DFT results

Formula; Symmetry; Case; Theory; Remark; Result
YFeB; P4/nmm; (100) surface, 3.5 Å film; PBEsol; -; "mean nearest-neighbour distance 2.173 Å; slab thickness between the outermost nuclei 1.876 Å; minimum distance between any two atoms 1.930 Å"
SnGe4Se4Te; R3m, no. 160; -; PBEsol; doubtful: the gap is so narrow that the bands may be inverted; CBM effective mass 0.12 m_0
SrAg7Zn5; C2, no. 5; neutral native silver interstitial, 26-atom cell, chemical potentials of the pure elements; r2SCAN; doubtful: the cell, or its vacuum, may be too small for this result; defect formation enthalpy ΔHf 1.69 eV
Sb6S2Se3Te4; P1, no. 1; neutral selenium monovacancy (site 2 of 3), 30-atom cell, chemical potentials of the pure elements; LDA; doubtful: it includes the strain energy of another functional's geometry; defect formation enthalpy ΔHf 1.58 eV
HfTaVC2; R3m, no. 160; silicon replacing carbon (next to 3 Ta and 3 V), 1/14 substitution; TM; -; electronic DOS in a window of about ±0.4 eV centered on the Fermi energy 0.487 states/eV per atom
KCaSbI6(11-20) surface; P312, no. 149; 15.7 Å thick; PBEsol; -; specific surface energy 0.17 J m-2
WAlO4; C2/m; Ag substituting for W, 1 in 8; r2SCAN; -; "net spin magnetic moment per cell 1 μ_B; largest on-site spin moment 0.474 μ_B"
Rb2TeO2F4(1 0 1) surface; I4/m, no. 87; 10.2 Å thick; PBEsol; -; specific surface energy 0.10 J m-2
Ti2Al2Hf2C5; R-3m, no. 166; boron replacing carbon (5-fold site), 1/15 substitution; HSE06; -; electronic DOS in a window of about ±0.4 eV centered on the Fermi energy 0.139 states/eV per atom
Rh2AgAuP4O16; C2/m, no. 12; -; PBEsol; -; "electronic DOS in a window of about ±0.4 eV centered on the Fermi energy 0.475 states/eV per atom; largest on-site spin moment 0.027 μ_B"
In2GeSTe2; P3m1, no. 156; -; r2SCAN; -; "electronic DOS in a window of about ±0.2 eV centered on the Fermi energy 0.271 states/eV per atom; Voigt–Reuss–Hill shear modulus 13.59 GPa; Young's modulus E in the Hill approximation 35.43 GPa; elastic stiffness coefficient c11 70.26 GPa; elastic stiffness coefficient c12 30.68 GPa; elastic stiffness coefficient c13 24.99 GPa"
Ti2V2CN3; R-3m; (11-20) surface, 7.4 Å film; LDA; -; workfunction 4.00 eV